When iridium tin boride (Ir2SnB2) in #139 is calculated with OFR2, the V/N is 12.9 Å³/atom. When Nb3Fe2Au intermetallic in #123 is calculated with HSE06, the computed energy gap is 0.00 eV.